First-principles data

With DFT-r2SCAN, we obtain for tetragonal Zr5RuRh4 [P4/mmm] a ⟨q_Bader⟩(Zr) of 1.57 e, a ⟨q_Bader⟩(Ru) of -1.57 e and a ⟨q_Bader⟩(Rh) of -1.57 e.